First-principles data

Calculations on the reaction C2H3O2* + NH3 → AcOH + NH2* at a full inhibitor layer of acetic acid (bound by AcOH + OH* → C2H3O2* + H2O; 3.4 per nm²) on amorphous SiO₂ with 4.1 OH/nm² (1.45 nm² supercell, gas pressure 10 Pa) with transition-state theory on optB88-vdW//r2SCAN+rVV10 (remark: r2SCAN+rVV10 missed its lab check on layers' densities and losses; one patch of a glass that a learned potential made; the slab has a lower form) yield an Arrhenius activation energy for desorption of the gaseous product at 250 °C of 0.65 eV and a decadic logarithm of the rate constant for release of the gaseous product from the surface in s⁻¹ at 250 °C of 10.6.

Calculations on the reaction O-H* + MoF6 → O-MoF5* + HF on amorphous Ta₂O₅ with 4.7 OH/nm² (1.27 nm² supercell, gas pressure 10 Pa) with transition-state theory on optB88-vdW//r2SCAN+rVV10 (remark: not checked against measurements; one patch of a glass that a learned potential made; other bonds change too; the slab has a lower form) yield an Arrhenius activation energy for desorption of the gaseous product at 250 °C of 0.41 eV and a decadic logarithm of the rate constant for release of the gaseous product from the surface in s⁻¹ at 250 °C of 11.6.